Simulation summary

formula & space group & case & method & volume [Å³ per atom] \\
\hline
Ti4CN3 & C2/m & +0.8% uniaxial strain along [100] & DFT (LDA) & 9.3 \\
trigonal ScAlP2 & P3m1 & - & DFT-PBE & 23.5 \\